When ZrCl4 on amorphous SiO2 (4.1 F per nm²) (adsorbed without dissociation, 0.69/nm²) is calculated with r2SCAN+rVV10 (remark: one small patch, and a learned potential made the glass; the surface is metastable, as it has a lower form), the distortion energy of the surface on adsorption is 0.04 eV, the adsorbate distortion energy is 0.11 eV, the interaction energy of the deformed adsorbate and surface is -0.79 eV, the ΔEc,nl on adsorption (nonlocal dispersion term) is -0.43 eV, the ΔZPE_ads is 0.02 eV and the highest harmonic wavenumber of the adsorbate is 424 cm⁻¹.
We ran r2SCAN on an O atom (bonded to 2 In and 2 Zn; 3.05 Å from the defect) (the lower in shift of 2 such) at an O vacancy (charge 0; the missing O was bonded to 1 In, 1 Ga and 2 Zn; nearest metals In at 1.5 Å, Zn at 2.2 Å, Zn at 2.3 Å, Ga at 2.7 Å and Zn at 3.5 Å) in amorphous 1:1:2 indium-gallium-zinc oxide (remark: not checked against measurements; a learned potential made the glass; with the core hole its sign may differ) and found that its O 1s binding energy shift without final-state effects, relative to the O average in the defect-free film is 0.12 eV and its initial-state O 1s core-level binding energy shift relative to the same atom in the defect-free structure is -0.34 eV.
When the +2 charge state of the peroxide created when holes self-trap in amorphous 2:1:2 In-Ga-Zn oxide (Fermi level at the conduction band minimum, against the perfect film) is calculated with HISS (remark: a learned potential made the glass; not checked against measurements, and a related check on crystals missed), the standard deviation over sites at the top of the valence band of the formation energy (charge +2) is 0.59 eV.
When an In atom (bonded to 6 O; 3.55 Å from the defect) at interstitial H (charge +1; as a hydroxyl; nearest metals In at 2.7 Å, In at 2.8 Å, In at 2.8 Å, Ga at 3.0 Å and In at 3.2 Å) in amorphous In-Ga-O with In:Ga = 3:1 is calculated with r2SCAN (remark: such values missed their lab check, which had only other elements; a learned potential made the glass; includes a lasting rearrangement of the glass), the ¹¹⁵In quadrupolar coupling constant C_Q is -141 MHz and the quadrupolar asymmetry is 0.32.
We ran scalar-relativistic ωB97M-V on a pair of neutral S and Hf atoms in vacuum (lowest state identified, spin-unrestricted SCF) (remark: unlike r2SCAN's) and found that its N↑ − N↓ at 0.9 Å separation is 0.00, its N↑ − N↓ at 1.1 Å separation is 2, its N↑ − N↓ at 1.2 Å separation is 2 and its N↑ − N↓ at 1.3 Å separation is 0.00.
When Mn_i in diamond cubic Si (charge +1, spin 2, about C3v symmetry, nucleus: Si with 4 Si at 2.34 to 2.41 Å and 1 Mn at 2.47 Å, 2.47 Å from the atom with the most spin, mean of 3 alike) is calculated with r2SCAN on HSE06 geometries (remark: the isotropic part lacks core polarization), the ²⁹Si isotropic hyperfine coupling constant is 3.04 MHz and the ²⁹Si dipolar hyperfine coupling T (A∥ = a_iso + 2T) is 1.39 MHz.
We ran r2SCAN on the (H_i–H_i) defect complex in monoclinic Ga2O3 (lowest-energy configuration for each charge state) (remark: the pair may not be bound; not checked against measurements) and found that its minimum principal component of the elastic dipole tensor, charge state +2, Fermi level at the valence band maximum (positive for expansion) is 5.2 eV, its elastic dipole P_mid (intermediate eigenvalue, positive for outward expansion of the crystal), charge +2, EF = VBM is 5.7 eV and its largest principal value of the elastic dipole tensor in charge state +2 with the Fermi level at the VBM (positive for lattice expansion) is 8.6 eV.
When an In atom (bonded to 6 O; 3.53 Å from the defect) at an O vacancy holding two H (charge 0; as two H on metals; the missing O was bonded to 2 In, 1 Ga and 1 Zn; nearest metals Ga at 1.8 Å, In at 2.2 Å, In at 2.3 Å, Zn at 2.3 Å and In at 3.6 Å) in melt-quenched amorphous InGaZnO4 (quench rate 270 K/ps) is calculated with r2SCAN (remark: such values missed their lab check, which had only other elements; a learned potential made the glass), the ¹¹⁵In quadrupolar coupling constant C_Q is -222 MHz and the quadrupolar asymmetry is 0.60.
When In on Ga's site in wurtzite GaN (P63mc) (neutral, 1e20 defects/cm³, averaged over directions) is calculated with HSE06 (partly with r2SCAN force constants) + T-matrix and Boltzmann transport (remark: the same calculation in r2SCAN missed its lab check), the loss of lattice thermal conductivity (LTC) at 300 K is 37 % and the added lattice thermal resistivity Δ(1/κL) at 300 K is 2.4 m K/kW.
When the gas-phase electron-impact dissociative ionization SbOBr3 + e⁻ → O⁺ + SbBr3 + 2e⁻ is calculated with CCSD(T)//ωB97X-D3(BJ) (remark: not checked against measurements), the 0 K thermochemical limit for the reaction is 16.04 eV.
We ran r2SCAN+rVV10 on polar Pca2₁ ZrO2 with cation-site fractions of 3.12% Ga and 3.12% Ta (stress-free, one Zr30GaTaO64 SQS, monodomain, 1 = long axis, 3 = polarization direction with fluorite as the nonpolar reference) (remark: not checked against measurements) and found that its piezoelectric charge constant d33 is -2.6 pm/V, its piezoelectric charge constant d31 is -4.0 pm/V, its piezoelectric charge constant d32 is -3.3 pm/V, its piezoelectric charge constant d15 is -3.7 pm/V, its piezoelectric charge constant d24 is 9.4 pm/V and its effective d33,f of a film clamped by its substrate, along c is -4.75 pm/V.
We ran r2SCAN-D4//ωB97X-D3(BJ) on the gas-phase ion-pair formation e⁻ + FeOBr2 → FeBr2⁺ + O⁻ + e⁻ (remark: not checked against measurements) and found that its 0 K thermochemical limit for the reaction is 11.06 eV.